Within r2SCAN on HSE06 geometries, a Ba_Hf center in monoclinic hafnium oxide (space group P21/c, No. 14) (charge -1, spin 1/2, about C1 symmetry) (remark: this charge is never the stable one) is found to have an integrated spin density summed over all Ba sites of 0.02 electrons, an integrated spin density summed over all Hf sites of -0.02 electrons and an integrated spin density summed over all O sites of 1.00 electrons.